Hf2Nb4C5 in C2 | PBE | volume 13 Å^3/atom
S$_{2}$SiTa$_{2}$ in R$\bar{3}$m, #166, 2D sheet, 2 monolayers | PBE+D3(BJ) | cleaving energy 0.6 J/m²